DFT results

ScCr6Ge6 [Amm2], neutral Sc vacancy, Sc-rich
functional: DFT-r2SCAN
formation energy before geometry optimization: 3.16 eV
net moment change: 0.4 Bohr magnetons

Ag2Cr2TiSe6 [P-31m], neutral Ti vacancy, Ti-rich
functional: DFT-r2SCAN
formation energy before geometry optimization: 5.55 eV
net moment change: 2.1 Bohr magnetons

Ca9In3O2 [C2/m], neutral O vacancy, O-rich
functional: DFT-r2SCAN
formation energy before geometry optimization: 7.11 eV
net moment change: 0.5 Bohr magnetons

6H-barium ruthenate, neutral vacant O site, site 6h at 0.51 0.03 0.25, O-rich
functional: DFT-r2SCAN
formation energy before geometry optimization: 3.77 eV
net moment change: 0.0 Bohr magnetons

brannerite-type MgV2O6 [C2/m], neutral V vacancy, V-rich
functional: DFT-r2SCAN
formation energy before geometry optimization: 16.86 eV
net moment change: 1 Bohr magnetons

rhombohedral ordered In₁.₅Ga₀.₅O₃ [No. 148], neutral vacant Ga site, site 3a at 0 0 0, Ga-rich
functional: DFT-r2SCAN
formation energy before geometry optimization: 11.09 eV
net moment change: 1 Bohr magnetons

monoclinic As1 S5 Sc6 [No. 12], neutral vacant As site, As-rich
functional: DFT-r2SCAN
formation energy before geometry optimization: 3.48 eV
net moment change: 0.0 Bohr magnetons

hexagonal B1 Ni4 Pr1 [No. 191], neutral vacant B site, B-rich
functional: DFT-r2SCAN
formation energy before geometry optimization: 1.57 eV
change in total magnetic moment excluding 4f moments: 0.0 Bohr magnetons

marcasite-type ruthenium diantimonide [No. 58], neutral vacant Sb site, Sb-rich
functional: DFT-r2SCAN
formation energy before geometry optimization: 3.94 eV
net moment change: 1 Bohr magnetons

ScZr6Co2 [Immm], neutral Co vacancy, site 4j at 0.5 0 0.12, Co-rich
functional: DFT-r2SCAN
formation energy before geometry optimization: 1.33 eV
net moment change: 0.0 Bohr magnetons

Ba2Zn2B6O13 [P-1], neutral O vacancy, site 2i at 0.47 0.87 0.42, O-rich
functional: DFT-r2SCAN
formation energy before geometry optimization: 6.26 eV
net moment change: 0.0 Bohr magnetons

tetragonal Cu1 Sb2 Y1 [No. 129], neutral vacant Cu site, Cu-rich
functional: DFT-r2SCAN
formation energy before geometry optimization: 0.30 eV
net moment change: 0.0 Bohr magnetons

anti-Ruddlesden–Popper Ca₄Bi₂O, neutral vacant Ca site, site 4c at 0 0.5 0, Ca-rich
functional: r2SCAN+rVV10
formation energy before geometry optimization: 4.30 eV
net moment change: 0.0 Bohr magnetons

orthorhombic Mn3 Sn2 [No. 62], neutral vacant Sn site, site 4c at 0.44 0.25 0.1, Sn-rich
functional: DFT-r2SCAN
remark: ends as Mn on Sn's site beside a vacancy of Mn
formation energy before geometry optimization: 2.30 eV
net moment change: 3.1 Bohr magnetons

monoclinic Ca6 Ir1 Sr1 [No. 15], neutral vacant Ca site, site 8f at 0.15 0.07 0.54, Ca-rich
functional: DFT-r2SCAN
remark: ends as Sr on Ca's site beside a vacancy of Sr
formation energy before geometry optimization: 1.92 eV
net moment change: 0.3 Bohr magnetons

stibnite antimony trisulfide, neutral vacant S site, site 4c at 0.05 0.25 0.62, S-rich
functional: r2SCAN+rVV10
formation energy before geometry optimization: 2.06 eV
net moment change: 0.0 Bohr magnetons